trigonal ZnSiN2 [#156] | PET-OMat-S (machine-learned potential) | B0: 162 GPa
monoclinic ZrHf3C2N2 [#12], +2.4% biaxial strain parallel to (001) | PET-OMat-S (machine-learned potential) | strain energy: 21.46 meV/atom | avg. in-plane stress (+ = tension): 11.28 GPa
orthorhombic SnHfSi2O8 [#71] | PBE | E_form: -2.4 eV atom⁻¹
Cu5AuSn2 [Amm2], +1% biaxial strain in the (010) plane | r2SCAN | density of states within about 0.2 eV of the Fermi energy: 0.248 states/eV per atom | strain energy: 1.515 meV/atom | avg. in-plane stress (+ = tension): 1.673 GPa
TmMn9Ag2 [P63/mmc] | PBE | mean atomic volume: 14 A^3/atom
monoclinic Ge2InSbTe5 [#8] | MACE-MPA-0 (machine-learned potential) | E_form: -0.1 eV atom⁻¹
μ-Co6Nb7, +1% biaxial strain parallel to (0001) | PET-MAD-S 1.6 (machine-learned potential) | strain energy: 2.867 meV/atom | avg. in-plane stress (+ = tension): 3.196 GPa
K2AgGaH6 [Fm-3m], at 3 GPa | revPBE+D3(BJ) | density of states within about 0.2 eV of the Fermi energy: 0.094 states/eV per atom
rhombohedral Nb3W [#166] | WC | density of states within about 0.2 eV of the Fermi energy: 1.129 states/eV per atom | avg. Fermi velocity vF: 5.544 10⁵ m/s
monoclinic ZnPbO2 [#11] | LDA | calculated band-gap energy: 1.5 eV
monoclinic Ge3HfO8 [#12] | MACE-MPA-0+D3(BJ) (machine-learned potential) | E_form: -2.3 eV atom⁻¹
C14 Laves phase Fe2Ti [#194], +2% biaxial strain parallel to (11-20) | EAM (force field) | strain energy: 10.33 meV/atom | avg. in-plane stress (+ = tension): 6.124 GPa